Calculated properties

Within PBEsol, matlockite-type BaFCl (P4/nmm) (at 1.5 GPa) is found to have a CBM effective mass of 0.53 m_e.

Within PBE, rhombohedral CrFe3O6 (R3) (remark: doubtful) is found to have a CBM effective mass of 2.84 m_e.